Computed values

DFT-r2SCAN run on Co₅Ga₈ (#123) finished: G = 70 GPa, E-modulus = 178 GPa
DFT-r2SCAN run on Rh₂InSb (#31) finished: G = 42 GPa, E-modulus = 113 GPa
DFT-r2SCAN run on HfTi₈PbSi₂C₆ (#156) finished: G = 107.5 GPa, E-modulus = 268 GPa
r²SCAN+U+rVV10 run on Cu₃FeGaRh₃O₉ (#156) finished: G = 49 GPa, E-modulus = 136 GPa